{"formula": "bare Si(100), with buckled dimers (p(2×2))", "case": "surface Si atom (bonded to 3 Si, and to Cl of the adsorbate; 0.6 Å below the adsorbate-free surface's top heavy atom) beside intact adsorbed SiMe2Cl2, coverage 0.85 per nm²", "xc": "r²SCAN+rVV10", "remark": "at best metastable, as a reacted form is lower", "d_min(Si–Si) [Å]": 2.35, "d_max(Si–Si) [Å]": 2.40, "length of the Si-Cl bond to the adsorbed species [Å]": 2.50}